First-principles data

## In6Ga2Te3Se5 (Pm), -2% equibiaxial strain in (001)
HSE06@PBE results
computed band gap: 0.96 eV

## Sc3Ti2N3O4 (I-4m2)
GGA-PBEsol results
density: 4.170 g/cm³
mean distance to the nearest neighbour: 1.974 Å
lattice constant a: 3.774 Å
lattice constant c: 18.82 Å
mean distance from the Sc site to its first shell of neighbours: 2.589 Å

## ReSSe (P3m1), at the lattice parameters of WSSe
GGA-PBEsol results
magnetic moment: 0.02 μB per atom

## W2Nb2Se7Te (Pm), +1.5% equibiaxial strain in (001)
r2SCAN+D3(BJ) results
volume: 22.4 Å³ per atom

## ordered Sn0.5Ge0.5Te (R-3m)
HSE results
computed band gap: 0.35 eV

## Pt (Fm-3m)
GGA-PBE results
density of states within about 0.2 eV of the Fermi level: 1.895 states/eV per atom
mean Fermi velocity: 4.094 10⁵ m/s
shear modulus (Hill average): 54.44 GPa
Young's modulus (Hill average): 152.2 GPa
elastic constant C11: 307.2 GPa
elastic constant C12: 220.4 GPa
experiment: shear modulus 60.9 GPa (annealed), Young's modulus 168 GPa (isotropic), C11 347 GPa (fcc), C12 250 GPa (single crystal)

## GaAl5P6 (Cm)
GLLB-SC results
hole mass (harmonic mean over directions): 0.364 m_e

## In3GaP2As2 (R3m)
vdW-DF-C09 results
formation energy: -0.19 eV per atom

## CaF2-type CoSi2, -1% equibiaxial strain in (001)
GGA-PBEsol results
remark: without LO-TO splitting
highest zone-center phonon: 354 cm⁻¹

## GaAl3N4 (C2/m), +2% biaxial strain in the (001) plane, other dimensions held
GGA-PBEsol results
electron effective mass: 0.26 electron masses

## ordered Hf0.75Ti0.25O2 (P-4m2)
r2SCAN0 results
computed smallest direct gap: 4.945 eV

## HfTiO4 (Pmn21)
PET-OMat-S (machine-learned potential) results
volume: 11.7 Å³ per atom

## VHfSSe3 (P3m1), uniaxial [11-20] strain of +2%
PBE+D3(BJ) results
density of states within about 0.2 eV of the Fermi level: 0.313 states/eV per atom
spin polarisation near the Fermi level: 68.16 %
largest spin moment on one atom: 1.203 μB
energy relative to the unstrained cell: 2.574 meV/atom
uniaxial stress, positive in tension: 1.932 GPa

## IrCo2NiSi8 (R3m)
PET-OMat-S (machine-learned potential) results
volume: 13.6 Å³ per atom

## Ge3Si (P-4m2), +0.75% uniaxial strain along [100]
GGA-PBE results
lattice constant c: 5.668 Å
density: 4.422 g/cm³
mean distance to the nearest neighbour: 2.455 Å
shortest distance from Ge to its first shell of neighbours: 2.443 Å
longest distance from Ge to its first shell of neighbours: 2.490 Å
mean transverse strain: -0.140 %

## LaCu3Sn2 (P6/mmm)
GGA-PBE results
volume: 20.5 Å³ per atom